First-principles data

[PET-OMat-S (machine-learned potential)] tetragonal Hf5IrIn4 [P4/mmm, No. 123]: lowest Γ-point phonon frequency excluding acoustic modes (imaginary reported as negative) = 34.23 1/cm
[SevenNet-l3i5+D3(BJ) (machine-learned potential)] bromoform (CHBr3) [P63, No. 173], at 4.5 GPa: lowest Γ-point phonon frequency excluding acoustic modes (imaginary reported as negative) = 28.62 1/cm
[PET-OMat-S (machine-learned potential)] tetragonal Sc2Cu2S5 [P42/m, No. 84]: lowest Γ-point phonon frequency excluding acoustic modes (imaginary reported as negative) = -60.38 1/cm
[PET-MAD-S 1.6 (machine-learned potential)] tetragonal SrPbW2Se8 [I-4, No. 82]: lowest Γ-point phonon frequency excluding acoustic modes (imaginary reported as negative) = 20.15 1/cm
[HSE06+D3(BJ)] C5H10N10S2 [P-1]: lowest Γ-point phonon frequency excluding acoustic modes (imaginary reported as negative) = 28.59 1/cm
[HSE06] tetragonal Cs2USe4 [I4/mmm, No. 139]: lowest Γ-point phonon frequency excluding acoustic modes (imaginary reported as negative) = 44.70 1/cm
[MACE-MPA-0+D3(BJ) (machine-learned potential)] Ca2HgO2Br2 [C2/m]: lowest Γ-point phonon frequency excluding acoustic modes (imaginary reported as negative) = 56.68 1/cm
[PET-OMat-S (machine-learned potential)] cubic Ta7Ge [Pm-3, No. 200]: lowest Γ-point phonon frequency excluding acoustic modes (imaginary reported as negative) = 80.00 1/cm
[PET-MAD-S 1.6 (machine-learned potential)] LaAg2Cd2 [I4/mmm]: lowest Γ-point phonon frequency excluding acoustic modes (imaginary reported as negative) = 41.23 1/cm
[PBEsol] hexagonal MgAl2P2 [P63/mmc, No. 194]: lowest Γ-point phonon frequency excluding acoustic modes (imaginary reported as negative) = 61.61 1/cm
[PBEsol] rhombohedral SrBiFeZrO6 [R3, No. 146] (remark: not the ground state): lowest Γ-point phonon frequency excluding acoustic modes (imaginary reported as negative) = 98.62 1/cm
[PBEsol] rhombohedral TlRhSe2 [R-3m, No. 166]: lowest Γ-point phonon frequency excluding acoustic modes (imaginary reported as negative) = 34.65 1/cm
[SevenNet-l3i5 (machine-learned potential)] HfRhGa [Pnma]: lowest Γ-point phonon frequency excluding acoustic modes (imaginary reported as negative) = 44.09 1/cm
[MACE-MPA-0 (machine-learned potential)] monoclinic Cu4MnSi2S7 [C2, No. 5]: lowest Γ-point phonon frequency excluding acoustic modes (imaginary reported as negative) = 68.61 1/cm
[EAM (force field)] Au3Pd7 [C2/m]: lowest Γ-point phonon frequency excluding acoustic modes (imaginary reported as negative) = 55.77 1/cm
[LDA] Li3BrI2 [Imm2]: lowest Γ-point phonon frequency excluding acoustic modes (imaginary reported as negative) = 35.22 1/cm